Q: What does r2SCAN on r2SCAN+rVV10 geometries give for adsorbed atomic Cl on pristine iridium (111) substrate (areal coverage of 0.98 per square nanometer)?
A: The work function of the adsorbate-covered surface is 5.37 eV.

Q: What does hybrid DFT (HSE06) give for silicon incorporated on the sulfur sublattice (SiS) in 3R-MoS2 (site 3a, first shell 3 × Mo at 2.40 Å on average, μi = μi(elemental)) (remark: a lower state may be missing; not checked against measurements)?
A: The energy of defect formation with the Fermi level at the gap centre is 2.93 eV, the ground-state defect charge for EF − EV = Eg/2 is -1 e, the formation energy in the 0 charge state with the Fermi level at the valence band maximum is 3.27 eV, the formation energy in the -1 charge state with the Fermi level at the valence band maximum is 3.60 eV and the formation energy in the -2 charge state with the Fermi level at the valence band maximum is 4.64 eV.

Task: estimate the r2SCAN+rVV10 result for a freestanding (110)-oriented HfO2 thin film 6 cation layers thick, cut from the ferroelectric orthorhombic Pca2_1 phase (bulk polarization along c, pristine surfaces) (remark: this method missed its lab check).
Answer: percentage change from bulk in the separation of cation layers 1 and 2 (labelled from the surface inwards, mean of upper and lower faces) -18.5 %, percentage change from bulk in the separation of cation layers 2 and 3 (labelled from the surface inwards, mean of upper and lower faces) 9.3 % and percentage change from bulk in the separation of cation layers 3 and 4 (labelled from the surface inwards, mean of upper and lower faces) -9.5 %

Task: estimate the r2SCAN with HSE06 band edges result for zinc incorporated on the indium sublattice (ZnIn) in bixbyite In2O3 (24d Wyckoff site with 6 oxygen neighbors, average site–O distance 2.19 Å) (remark: this method missed its lab check on levels).
Answer: zero-phonon line (ZPL) for electron capture at q = 0 1.32 eV, structural relaxation energy after a defect of charge 0 captures an electron 0.51 eV, average phonon energy ⟨ħω⟩ for electron trapping at a defect of charge 0 59 meV, lower limit on the Huang–Rhys factor for electron capture by a center of charge 0 8.7, classical NMP barrier (e⁻ capture, initial charge state 0) 0.32 eV and free-to-bound emission linewidth at 300 K (electron capture in charge state 0) 0.45 eV

Q: What does CCSD(T)//ωB97X-D3(BJ) (ωB97X-V for some structures) give for the gas-phase oxygen transfer Ru(C6H6) + N2O → RuO(C6H6) + N2 (remark: the same calculation in ωB97M-V missed its lab check on transition metals' reaction enthalpies)?
A: The enthalpy of reaction at 298 K is -381.8 kJ/mol.

Q: What does r2SCAN+rVV10 give for one H2O molecule in non-crystalline SiO2 (at rest in the lowest-energy site of one cell, centered 2.69 Å from the nearest atom of the pristine glass, shortest contact H–O 2.06 Å) (remark: a learned potential made the glass)?
A: The highest harmonic eigenfrequency of the guest with the glass immobilised is 3850 1/cm, the ω_harm of the guest (2nd highest mode, fixed host) is 3740 1/cm, the 3rd highest harmonic frequency of the guest (host atoms fixed) is 1600 1/cm, the guest harm. vib. freq. (4th highest, glass fixed) is 340 1/cm, the guest harm. vib. freq. (5th highest, glass fixed) is 330 1/cm and the guest harm. vib. freq. (6th highest, glass fixed) is 270 1/cm.

Q: What does r2SCAN ΔSCF on r2SCAN+rVV10 geometries give for a surface O atom (bonded to H and Si, and to Hf of the adsorbate; level with the adsorbate-free surface's top heavy atom; one of 2 alike) beside intact adsorbed HfCl4 on (OH + H)/Si(100)-(2×1) (one pair per dimer, all OH on one side of the row) (areal coverage of 0.85 per square nanometer) (remark: its lab check passed, but had no case like this)?
A: The oxygen 1s ionisation energy referred to the adsorbate-free surface's vacuum level after calibration against a single measured line is 537.21 eV.

Task: estimate the rev-vdW-DF2 result for MoHCp adsorbed on Si-terminated hexagonal MoSi2(10-11).
Answer: net atoms-in-molecules (AIM) charge of the adsorbate 0.21 e, Δφ on adsorption at 1.07 nm² per adsorbate -0.75 eV and highest adsorbate normal-mode frequency (harmonic approximation) 3163 1/cm

Task: estimate the r2SCAN+rVV10 result for the etch reaction Co(s) + 2 HCl(g) + 2 PMe3(g) → CoCl2(PMe3)2(g) + H2(g) of bulk cobalt in P63/mmc (remark: another spin state is close in energy).
Answer: ΔE_overall per atom removed -2.12 eV

Q: What does hybrid DFT (HSE06) give for wurtzite ZnO alloyed with Li and Sc at 4.17% and 4.17% of the cation sites, respectively (cell and ions relaxed to zero stress, single Zn44Li2Sc2O48 SQS cell) (remark: not checked against measurements)?
A: The piezoelectrically stiffened longitudinal sound velocity along the c axis is 6.32 km/s.

Task: estimate the DFT (r2SCAN) result for polar orthorhombic (Pca21) ZrO2 with Y on 3.12% of the cation sites, Ga on 3.12% of the cation sites and compensating vacancies on 1.56% of the O sites (stress-free, one quasi-random Zr30YGaO63 cell, lowest unconstrained path found for polarization reversal in 32 formula units) (remark: not checked against measurements; its saddle is one of uniform reversal).
Answer: ferroelectric switching energy barrier 22.9 meV per formula unit

Task: estimate the PBE0-D3(BJ) result for the gas-phase reaction Co(EtCp)2 → Co + [CH3][CH2][C]1[CH][CH][CH][CH]1[CH]1[CH][CH][CH][C]1[CH2][CH3] (remark: a ground state's spin is unsure; a bond opens before this saddle, over an unknown barrier).
Answer: absolute value of the TS imaginary frequency 493 1/cm, shortest Co-C distance in the transition state (breaking bond) 2.262 Å, longest Co-C distance in the transition state (breaking bond) 2.584 Å and C–C distance of the newly forming bond in the transition structure 1.953 Å

Task: estimate the HSE06-D3//r2SCAN+rVV10 result for HBr on clean β-Ga2O3(010) (intact molecule, surface coverage 0.73 nm^-2) (remark: not checked against measurements; the surface is metastable, as it has a lower form; at best metastable, as a reacted form is lower in r2SCAN+rVV10).
Answer: adsorption energy (negative if bound) -0.73 eV

Q: What does rev-vdW-DF2 on r2SCAN+rVV10 geometries give for one Pd atom on free-standing graphene with a six-atom hole (one ring) (remark: the same calculation in r2SCAN+rVV10 missed its lab check)?
A: The maximum binding energy over all sites, relative to the free atom (positive = bound) is 6.76 eV and the ΔE_min (ref. adatom on pristine sheet) is -5.46 eV.

Q: What does RPBE + transition-state theory with r2SCAN vibrations give for NiSi2 in Fm-3m (0.2 at.% excess Si) (remark: the same calculation in r2SCAN missed its lab check on diffusion in compounds; which defect holds an off-stoichiometry is unsure; leaves out a mechanism that could be faster)?
A: The diffusion activation energy Q of Si for net transport, not tracer diffusion, at 300 °C is 2.24 eV, the base-10 logarithm of the net-transport diffusion coefficient of silicon, as distinct from its tracer value, in cm²/s at 100 °C is -30.3, the base-10 logarithm of the net-transport diffusion coefficient of silicon, as distinct from its tracer value, in cm²/s at 300 °C is -19.8 and the base-10 logarithm of the net-transport diffusion coefficient of silicon, as distinct from its tracer value, in cm²/s at 400 °C is -16.9.

Q: What does r2SCAN with semicore states give for a Ga atom (bonded to 5 O at 1.89 to 2.09 Å) in amorphous In-Ga-O with In:Ga = 1:1 (sample 3, generated by quenching, no defect introduced) (remark: such values missed their lab check; a learned potential made the glass)?
A: The nuclear quadrupole coupling constant C_Q of ⁷¹Ga is -14.3 MHz.

Q: What does r2SCAN+rVV10 give for the etch step *Ga + *OH + HCl(g) → *Ga-Cl + H2O(g) (HCl turning OH into H2O) on (0001) surface of GaN with three quarters of the topmost gallium atoms capped by OH and the remainder by H2O (periodic surface cell, 1.05 nm² in area) (remark: not checked against measurements; other bonds change too; the polar slab has an unscreened field; the surface is metastable, as it has a lower form)?
A: The reaction energy ΔE = E(separated products) − E(separated reactants) is -0.25 eV and the ΔE_rxn (separated reactants → adsorbed products, before desorption) is -0.78 eV.

Task: estimate the r2SCAN+rVV10//rev-vdW-DF2 result for tailed-C7 adsorbed on Mo(321) (tailed-C7: a ring of six bare carbon atoms with a seventh on it) (remark: the same calculation in rev-vdW-DF2 missed its lab check).
Answer: ΔE_form (ref. CH4(g) and H2(g)) 9.85 eV

Task: estimate the ωB97M-V/SMD//B3LYP-D4 result for the second saddle point along the reaction coordinate for Si–O cleavage by OH⁻ in water (SiO2 modeled as a Si(OH)3-OSi(OH)3 cluster) (1 further explicit water, etchant at 1 mol/L, associative path; at this point: Si-O breaks).
Answer: Wiberg bond order (WBO) of the silicon–oxygen bond to the leaving group 0.26, charge of the central Si in Knizia's intrinsic atomic orbital scheme 1.89 e and net atomic charge of the leaving O from IAO population analysis -1.05 e

Task: estimate the scalar-relativistic CCSD(T) result for a single gas-phase pair of neutral Ni and Pb atoms (lowest state found, referenced to the free atoms) (remark: not checked against measurements).
Answer: interaction energy ΔE_int at 0.8 Å 492.7 eV and interaction energy ΔE_int at 0.9 Å 304.9 eV

Q: What does ωB97M-V/C-PCM//B3LYP-D4 give for Ga–P bond cleavage in Ga(OH)2(H2O)-PH2 (a cluster model of GaP) by H3PO4 in aqueous solution (3 additional explicit water molecules, 1 M etchant, pathway in which the metal first binds the incoming group) (remark: this method missed its lab check; includes the metal's uptake of water; the metal may hold too few waters)?
A: The Gibbs free energy of the reactant complex relative to the separated reactants at 25 °C is -24.8 kJ/mol, the activation free energy from the separated reactants to the first transition state (Ga–O bond formation) at 25 °C is 3.4 kJ/mol, the G(first intermediate) − G(separated reactants) at 25 °C (intermediate with the bond intact and a new non-water group on the metal) is -49.7 kJ/mol, the Gibbs free energy of TS2 (2 H transfers) relative to the separated reactants at 25 °C is 35.1 kJ/mol, the G_rel of intermediate 2 after coordination of a new non-water ligand to the metal and before bond cleavage (25 °C, reference: separated reactants) is -26.5 kJ/mol and the free energy of the product complex with respect to the isolated reactants at 25 °C is -43.9 kJ/mol.

Q: What does harmonic transition-state theory on r2SCAN+rVV10//rev-vdW-DF2 give for the reaction CH3C(CH)OH* → CH2C(CH)OH* + H* on Cu(111) (remark: the same calculation in rev-vdW-DF2 missed its lab check on barriers)?
A: The log₁₀ of the forward rate constant kf (s⁻¹) at 200 °C is 0.6, the log₁₀ of the forward rate constant kf (s⁻¹) at 300 °C is 2.6, the log₁₀ of the forward rate constant kf (s⁻¹) at 400 °C is 4.1 and the log10 of the reverse rate coefficient in s⁻¹ per surface site at 300 °C, for unit coverages of the reacting species is 5.8.

Q: What does r2SCAN with HSE06 band edges give for Pt on Si's site in 3C-SiC in F-43m (remark: such peaks were too low in GaN)?
A: The emission peak energy for radiative electron capture in charge state +2 is 1.03 eV.

Task: estimate the B2GP-PLYP-D3(BJ)//ωB97X-D3(BJ) result for ion-pair production in the gas phase (e + MoHF → MoH⁺ + F⁻ + e) (remark: not checked against measurements).
Answer: 0 K thermochemical limit for the reaction 9.25 eV